## hexagonal SiC (4H, P6₃mc) with 3.0×10²¹ Be atoms/cm³ occupying 6.25% of the C positions, r2SCAN cell dimensions of the dopant-free crystal, periodic neutral dopants, k site 4-fold coordinated by Si, local point group 3m, spin-orbit effects excluded
TASK on r2SCAN geometries results
remark: not checked against measurements; another form is close in energy, and other methods may prefer it; the valence band edge is ill-defined
calculated mean energy of the third-lowest minority-spin impurity band in the gap (above the valence band edge): 1.70 eV
calculated bottom of the third-lowest minority-spin impurity band in the gap (above the valence band edge): 0.89 eV
calculated top of the third-lowest minority-spin impurity band in the gap (above the valence band edge): 2.49 eV
filling of the third-lowest minority-spin impurity band in the gap: 6.0 %
share on Be of the third-lowest minority-spin impurity band in the gap: 29 %
share on Be's neighbors of the third-lowest minority-spin impurity band in the gap: 37 %